DFT results

Calculations on cubic TmAu(110) deposited on monoclinic ScNbO4(010) with r2SCAN+rVV10 yield a closest atomic contact across the interface of 2.19 Å and an interfacial dipole of 0.206 eV.
With r2SCAN+rVV10, we obtain for Fd-3m C(110) on R3m CsGeI3(11-20) a closest atomic contact across the interface of 2.04 Å.
Calculations on α-Al(100) deposited on monoclinic YTaO4(010), fit 3 with r2SCAN+rVV10 yield a closest atomic contact across the interface of 1.91 Å and an interfacial dipole of 0.764 eV.
With r2SCAN+rVV10, we obtain for hexagonal Re(0001) deposited on tetragonal LiOH(001) a closest atomic contact across the interface of 2.26 Å and an interfacial dipole of 3.07 eV.
Calculations on Fm-3m NiSi2(111) on Cm AlGa3N4(010) [wurtzite (11-20)] with r2SCAN+rVV10 yield a closest atomic contact across the interface of 1.79 Å and an interfacial dipole of 0.621 eV.
With r2SCAN+rVV10, we obtain for NaCl-type TbAs(100) deposited on tetragonal PdS(001) a closest atomic contact across the interface of 2.53 Å and an interfacial dipole of -1.33 eV.
With r2SCAN+rVV10, we obtain for tetragonal TiAl3(001) deposited on cubic LaAlO3(100) a closest atomic contact across the interface of 1.98 Å and an interfacial dipole of 1.33 eV.
With r2SCAN+rVV10, we obtain for cubic VN(100) deposited on cubic SnTe(100) a closest atomic contact across the interface of 3.04 Å and an interfacial dipole of -0.301 eV.
Calculations on Pm-3m ScRh3(100) on P21/c NdSe2(100) with r2SCAN+rVV10 yield a closest atomic contact across the interface of 2.46 Å and an interfacial dipole of 0.122 eV.
With r2SCAN+rVV10, we obtain for tetragonal Mo5Si3(101) deposited on rhombohedral GeTe(11-20) a closest atomic contact across the interface of 2.53 Å and an interfacial dipole of -0.571 eV.
Calculations on tetragonal CoPt(100) deposited on monoclinic Cu2SiSe3(010) with r2SCAN+rVV10 yield a closest atomic contact across the interface of 2.40 Å and an interfacial dipole of -0.0862 eV.
With r2SCAN+rVV10, we obtain for fcc Ni(111) deposited on rhombohedral RbNdO2(0001) a closest atomic contact across the interface of 3.31 Å and an interfacial dipole of 3.27 eV.